Computed values

a-HfSiO₄ with a copper overlayer / r²SCAN with HSE06 band edges (remark: a learned potential made the glass; doubtful) / hole barrier: 4.29 eV